DFT results

[r2SCAN meta-GGA] InGaZnO₄ in a low-density amorphous state at 5.24 g/cm³, Zn atom (bonded to 4 O; 3.43 Å from the defect) at an O vacancy holding two H (charge +2; as one H on metal and a hydroxyl; the missing O was bonded to 2 Ga and 1 Zn; nearest metals Ga at 1.7 Å, Ga at 1.9 Å, In at 4.0 Å, Ga at 4.0 Å and Zn at 4.2 Å) (remark: not checked against measurements; a learned potential made the glass; without the cell's charged background, about 0.2 eV higher per unit of positive charge; with the core hole its sign may differ): initial-state Zn 1s binding-energy shift (relative to its element's mean in the defect-free film) = -0.06 eV, initial-state Zn 1s binding-energy shift (relative to the same atom without the defect) = 0.03 eV